Calculated properties

intermetallic AgAl<sub>3</sub> [No. 129], (110) facet, 8.1 Å film / r2SCAN+SOC / workfunction 4.51 eV